Ag4TiTe3S [Cm] by r2SCAN meta-GGA (remark: without LO-TO splitting) -> top optical phonon 371 cm⁻¹
In3PAs2 [Pmm2] by PET-OMat-S+D3(BJ) (machine-learned potential) (remark: without LO-TO splitting) -> top optical phonon 315 cm⁻¹